{"formula": "GaAlBr4", "sg": "I41/a", "xc": "r2SCAN+D4", "mean atomic volume [Å3/atom]": 31.0}